Calculated properties

PBEsol+DMFT gives NiB (110) [I41/amd] (4.1 Å film) a largest paramagnetic-state d-shell local moment at long times of 0.045 Bohr magnetons, a max. instantaneous d moment of 1.068 Bohr magnetons and a quasiparticle mass renormalization of 1.195. PBEsol+DMFT gives a (100) surface slab of Sr2IrO3 (about 7 Å thick (on the ordered crystal's own axes), with Rh for the outermost Ir) a largest paramagnetic-state d-shell local moment at long times of 0.301 Bohr magnetons, a max. instantaneous d moment of 1.167 Bohr magnetons and a quasiparticle mass renormalization of 1.270. PBEsol+DMFT gives Cu substituting for Hf in cotunnite HfO2 [Pnma] (12.5% Cu) a largest paramagnetic-state d-shell local moment at long times of 0.308 Bohr magnetons and a max. instantaneous d moment of 0.912 Bohr magnetons. PBEsol+DMFT predicts that Rh substituting for Ir (Rh_{Ir}) (next to 12 Ir) in Ir3Cu [P4/mmm] (16.7% Rh) has a largest paramagnetic-state d-shell local moment at long times of 0.089 Bohr magnetons and a max. instantaneous d moment of 1.302 Bohr magnetons. PBEsol+DMFT gives ZrNb2MoS8 [P3m1] a largest paramagnetic-state d-shell local moment at long times of 0.294 Bohr magnetons and a max. instantaneous d moment of 1.771 Bohr magnetons. PBEsol+DMFT gives a freestanding sheet of CoC4N2H8O4 [C2/m] (1 layer) a largest paramagnetic-state d-shell local moment at long times of 2.867 Bohr magnetons and a max. instantaneous d moment of 2.893 Bohr magnetons. PBEsol+DMFT gives the (110) surface of VWMoRu [F-43m] (4.3 Å film) a largest paramagnetic-state d-shell local moment at long times of 0.193 Bohr magnetons, a max. instantaneous d moment of 1.870 Bohr magnetons and a quasiparticle mass renormalization of 1.151. PBEsol+DMFT predicts that neutral interstitial O (O_{i}) in TlGeVCl6 [P312] (27-atom cell) has a largest paramagnetic-state d-shell local moment at long times of 2.326 Bohr magnetons and a max. instantaneous d moment of 2.613 Bohr magnetons. PBEsol+DMFT gives CrIr [P4/mmm] a largest paramagnetic-state d-shell local moment at long times of 0.531 Bohr magnetons, a max. instantaneous d moment of 2.103 Bohr magnetons and a quasiparticle mass renormalization of 1.450. PBEsol+DMFT predicts that Cs2VF4 [I4/mmm] (remark: not the ground state) has a largest paramagnetic-state d-shell local moment at long times of 2.967 Bohr magnetons and a max. instantaneous d moment of 3.001 Bohr magnetons. PBEsol+DMFT gives the neutral Pd vacancy (V_{Pd}) in Zr4PdAu [P4/mmm] (24-atom cell) a largest paramagnetic-state d-shell local moment at long times of 0.031 Bohr magnetons and a max. instantaneous d moment of 0.798 Bohr magnetons. PBEsol+DMFT gives Ni substituting for Mn (Ni_{Mn}) in Y2MnPt3Si4 [P-4m2] (1 in 4) a largest paramagnetic-state d-shell local moment at long times of 2.991 Bohr magnetons and a max. instantaneous d moment of 3.273 Bohr magnetons.